{"compound": "Cs2ZrTe3", "space_group": "Cmcm", "method": "r²SCAN+rVV10", "second-order elastic constant C11 [GPa]": 21.1, "second-order elastic constant C12 [GPa]": 12.1, "second-order elastic constant C13 [GPa]": 7.9, "second-order elastic constant C22 [GPa]": 37.4, "second-order elastic constant C23 [GPa]": 11.8, "second-order elastic constant C33 [GPa]": 40.8}
{"compound": "PdPtZn", "space_group": "Cmmm, orthorhombic", "method": "r²SCAN", "second-order elastic constant C44 [GPa]": 89.4, "second-order elastic constant C55 [GPa]": 83.5, "second-order elastic constant C66 [GPa]": 91.2}
{"compound": "La4MgAg5", "space_group": "P4/mmm, tetragonal", "method": "r²SCAN", "second-order elastic constant C11 [GPa]": 60.0, "second-order elastic constant C12 [GPa]": 43.6, "second-order elastic constant C13 [GPa]": 51.4, "second-order elastic constant C33 [GPa]": 85.2, "second-order elastic constant C44 [GPa]": 17.5, "second-order elastic constant C66 [GPa]": 27.4}
{"compound": "Sr3Tl5", "space_group": "Cmcm, orthorhombic", "method": "r²SCAN", "second-order elastic constant C11 [GPa]": 52.5, "second-order elastic constant C12 [GPa]": 22.2, "second-order elastic constant C13 [GPa]": 23.7, "second-order elastic constant C22 [GPa]": 42.6, "second-order elastic constant C23 [GPa]": 22.1, "second-order elastic constant C33 [GPa]": 44.3}
{"compound": "La4MgTe7", "space_group": "Cm, monoclinic", "method": "r²SCAN+rVV10", "second-order elastic constant C46 [GPa]": 1.7}
{"compound": "IO2F", "space_group": "P2_12_12_1, orthorhombic", "method": "r²SCAN+rVV10", "second-order elastic constant C11 [GPa]": 38.9, "second-order elastic constant C12 [GPa]": 26.4, "second-order elastic constant C13 [GPa]": 10.5, "second-order elastic constant C22 [GPa]": 60.0, "second-order elastic constant C23 [GPa]": 15.8, "second-order elastic constant C33 [GPa]": 59.4}
{"compound": "Si3PH9", "space_group": "P2_1/c, monoclinic", "method": "r²SCAN+rVV10", "second-order elastic constant C44 [GPa]": 6.1, "second-order elastic constant C55 [GPa]": 5.0, "second-order elastic constant C66 [GPa]": 4.9, "second-order elastic constant C15 [GPa]": 0.4, "second-order elastic constant C25 [GPa]": -0.8, "second-order elastic constant C35 [GPa]": 1.8}
{"compound": "Hf6Pd7Ga16", "space_group": "Fm-3m, cubic", "method": "r²SCAN", "second-order elastic constant C11 [GPa]": 197, "second-order elastic constant C12 [GPa]": 106, "second-order elastic constant C44 [GPa]": 57.3}
{"compound": "Hf3O", "space_group": "R-3c, rhombohedral", "method": "r²SCAN", "second-order elastic constant C11 [GPa]": 258, "second-order elastic constant C12 [GPa]": 116, "second-order elastic constant C13 [GPa]": 99.8, "second-order elastic constant C33 [GPa]": 277, "second-order elastic constant C44 [GPa]": 101, "second-order elastic constant C14 [GPa]": -12.7}
{"compound": "LaPt4Al", "space_group": "Cmmm, orthorhombic", "method": "r²SCAN", "second-order elastic constant C44 [GPa]": 30.0, "second-order elastic constant C55 [GPa]": 101, "second-order elastic constant C66 [GPa]": 43.2}
{"compound": "Eu2AgSi3", "space_group": "Fddd, orthorhombic", "method": "r²SCAN", "second-order elastic constant C11 [GPa]": 169, "second-order elastic constant C12 [GPa]": 46.9, "second-order elastic constant C13 [GPa]": 30.0, "second-order elastic constant C22 [GPa]": 170, "second-order elastic constant C23 [GPa]": 29.6, "second-order elastic constant C33 [GPa]": 87.2}
{"compound": "CuMn4O8", "space_group": "C2/m, monoclinic", "method": "r²SCAN+U", "second-order elastic constant C11 [GPa]": 116, "second-order elastic constant C12 [GPa]": 37.0, "second-order elastic constant C13 [GPa]": 0.0, "second-order elastic constant C22 [GPa]": 340, "second-order elastic constant C23 [GPa]": 49.0, "second-order elastic constant C33 [GPa]": 173}